Simulation summary

According to r²SCAN+rVV10, As4K7Ta in Pmn21 has a distance to the next valence band of 0.00 eV.